Computed values

r2SCAN meta-GGA run on (NO2F)2(ClF) (Pm) finished: total magnetic moment per atom = 0.00 Bohr magnetons per atom
r2SCAN meta-GGA run on NaNbO2(OH)2 (Pc) finished: total magnetic moment per atom = 0.00 Bohr magnetons per atom